Calculated properties

Ba4Pt3Si20 (Pm-3n), (211) surface by r2SCAN meta-GGA => surface energy 1.0 J/m²
Sr6Cd2As2S5 (R-3m) by r2SCAN meta-GGA => shear modulus 34 GPa, modulus of elasticity in tension 83 GPa